- (110) Co3NiB2 surface in Fmm2, #42, 5.4 Å thick layer: PBE density of states within about 0.2 eV of the Fermi level 1.084 states/eV per atom, spin polarisation near the Fermi level -57.17 %, largest spin moment on one atom 1.649 μB
- (10-10) LiAuSn2 surface in P-3m1, #164, 14.9 Å thick layer: LDA (remark: doubtful) density of states within about 0.2 eV of the Fermi level 0.428 states/eV per atom
- (0001) Mn3Ir surface in P63/mmc, #194, 4.0 Å thick layer: LDA (remark: doubtful) density of states within about 0.2 eV of the Fermi level 1.111 states/eV per atom
- Mn3S2Se in Immm: LDA (remark: doubtful) density of states within about 0.2 eV of the Fermi level 0.772 states/eV per atom
- (10-10) CoAg surface in R-3m, #166, 4.7 Å thick layer: PBE density of states within about 0.2 eV of the Fermi level 1.405 states/eV per atom, spin polarisation near the Fermi level -78.16 %, largest spin moment on one atom 1.879 μB
- (001) MnP-type molybdenum monoarsenide surface, 9.6 Å thick layer: PBEsol density of states within about 0.2 eV of the Fermi level 0.844 states/eV per atom
- ordered SnS0.5SeTe0.5 in Pm, #6: PBEsol density of states within about 0.2 eV of the Fermi level 0.113 states/eV per atom
- (100) MgNi2P surface in Pnma, #62, 16.0 Å thick layer: r²SCAN density of states within about 0.2 eV of the Fermi level 0.373 states/eV per atom
- (110) GeAlAsSe surface in P4/mmm, #123, 8.2 Å thick layer: optB88-vdW density of states within about 0.2 eV of the Fermi level 0.259 states/eV per atom
- (10-10) vanadium hemicarbide surface in P-3m1, #164, 9.9 Å thick layer: PBE density of states within about 0.2 eV of the Fermi level 0.819 states/eV per atom
- nickel monosilicide in Pmmn, #59: r2SCAN+rVV10 density of states within about 0.2 eV of the Fermi level 0.256 states/eV per atom, mean Fermi velocity 6.087 10⁵ m/s
- (10-10) L11 CoPt surface, 6.2 Å thick layer: PBEsol density of states within about 0.2 eV of the Fermi level 1.273 states/eV per atom, spin polarisation near the Fermi level -64.28 %, largest spin moment on one atom 1.946 μB
- iron monosulfide in P4/nmm, #129, freestanding sheet, N = 3 layers: PBE+D3(BJ) (remark: doubtful) density of states within about 0.2 eV of the Fermi level 0.530 states/eV per atom
- VPBr in P63mc, sheet, 1 layer: PBE+D3(BJ) density of states within about 0.2 eV of the Fermi level 0.838 states/eV per atom, spin polarisation near the Fermi level -29.77 %, largest spin moment on one atom 0.276 μB
- WRe, film, in (010) orientation,, roughly 9 Å in thickness, a {110} face of the cubic parent, outermost rhenium substituted with ruthenium: PBEsol density of states within about 0.2 eV of the Fermi level 1.285 states/eV per atom
- (100) TaW surface in Cmmm, #65, 8.0 Å thick layer: PBE density of states within about 0.2 eV of the Fermi level 0.993 states/eV per atom
- (100) In2AlNSb2 surface in I-4m2, #119, 6.2 Å thick layer: PBE density of states within about 0.2 eV of the Fermi level 0.194 states/eV per atom
- gupeiite (triiron silicide): PBE (remark: doubtful) density of states within about 0.2 eV of the Fermi level 0.699 states/eV per atom, spin polarisation near the Fermi level -21.09 %
- Fe3Sn in P63/mmc, (0001) surface, 4.3 Å film: PBEsol density of states within about 0.2 eV of the Fermi level 1.128 states/eV per atom, spin polarisation near the Fermi level -69.52 %, largest spin moment on one atom 2.450 μB
- (100) titanium monosilicide surface in Cmmm, #65, 3.6 Å thick layer: LDA density of states within about 0.2 eV of the Fermi level 1.221 states/eV per atom
- CoFe in Cmme, (010) surface, 5.9 Å film: PBE density of states within about 0.2 eV of the Fermi level 1.003 states/eV per atom, spin polarisation near the Fermi level -55.52 %, largest spin moment on one atom 2.625 μB
- (110) Li2AuGa surface in F-43m, #216, 10.9 Å thick layer: LDA density of states within about 0.2 eV of the Fermi level 0.354 states/eV per atom
- (11-20) Nb2CP surface in P63/mmc, #194, 6.5 Å thick layer: r²SCAN density of states within about 0.2 eV of the Fermi level 0.509 states/eV per atom
- (0001) Hf3Sb surface in P63/mmc, #194, 10.3 Å thick layer: PBE+rVV10L density of states within about 0.2 eV of the Fermi level 0.758 states/eV per atom
- (111) TaRu3 surface in Pm-3m, #221, 6.7 Å thick layer: PBEsol density of states within about 0.2 eV of the Fermi level 1.207 states/eV per atom
- CaPd2Ge2 in I4/mmm: optB88-vdW density of states within about 0.2 eV of the Fermi level 0.541 states/eV per atom
- (100) TiNiSi2 surface in Pmmn, #59, 3.8 Å thick layer: PBEsol density of states within about 0.2 eV of the Fermi level 0.753 states/eV per atom
- (11-20) ordered InAs0.5Sb0.5 surface in R-3m, #166, 6.2 Å thick layer: PBE density of states within about 0.2 eV of the Fermi level 0.699 states/eV per atom
- germanium carbide in Imm2, #44: vdW-DF-cx (remark: doubtful) density of states within about 0.2 eV of the Fermi level 0.318 states/eV per atom
- (010) ordered Zr0.25Ti0.75N surface in C2/m, #12, 4.6 Å thick layer: PBE density of states within about 0.2 eV of the Fermi level 0.508 states/eV per atom
- TaNb2C3 in Immm, #71: PBE density of states within about 0.2 eV of the Fermi level 0.340 states/eV per atom
- PdTa2S5Se in Cm, #8, freestanding sheet, 1-layer: LDA (remark: doubtful: the k-mesh, or the interpolation on it, may be too coarse) density of states within about 0.2 eV of the Fermi level 0.144 states/eV per atom